Compound  Symmetry  Case  Method  Remark  Result
intermetallic CoSn  Pm3̄m, cubic  cell parameters taken from CoAl  LDA+SOC  doubtful  largest spin moment on one atom 0.000 μB
Ca₃Al₃Si₂TaO₁₄  P321, trigonal  -  HSE  -  volume 12.0 Å³/atom
RhGe₂ (rhodium germanide)  Fm3̄m, cubic  -  rMS-RPBEl  -  volume 17.1 Å³/atom
NbSeSH  R3m  -1.5% uniaxial strain along [11-20]  r²SCAN  -  calculated smallest direct gap 2.436 eV
Ti3V2N4  C2/m  -  HSE  doubtful: it includes the strain energy of another functional's geometry  formation energy -1.56 eV/atom
CSe₂  Pa3̄, cubic  -  r2SCAN+rVV10  -  electron effective mass 1.74 m_e
intermetallic IrPtCu₂Al₂  Fmm2, orthorhombic  -  BLYP  doubtful: it includes the strain energy of another functional's geometry  formation energy -0.21 eV/atom
NpH₃ (neptunium hydride)  P3̄m1, trigonal  -  GGA-PBEsol  -  density of states within about 0.4 eV of the Fermi level 1.084 states/eV per atom